DD-PBE0 on HSE06 geometries run on wurtzite GaN (space group P63mc), Mn on Ga's site next to interstitial F, charge +2, spin 1/2, about Cs symmetry, nucleus: Ga with 4 N at 1.92 to 2.01 Å, 3.04 Å from the atom with the most spin, mean of 2 alike (remark: may be spin-contaminated) finished: ⁶⁹Ga quadrupole coupling constant = 24.7 MHz, net spin within the atom's Voronoi cell = 0.005 electrons